First-principles data

baddeleyite-type HfO$_{2}$, Hf vacancy defect, charge -1, spin 1/2, about C1 symmetry, nucleus: Hf with 7 O at 2.02 to 2.26 Å, 3.1 Å from the atom with the most spin by r2SCAN on HSE06 geometries (remark: the state is in doubt; the isotropic part lacks core polarization) => isotropic ¹⁷⁷Hf hyperfine coupling a -7.00 MHz, axial ¹⁷⁷Hf hyperfine coupling b (A∥ = a + 2b) 0.50 MHz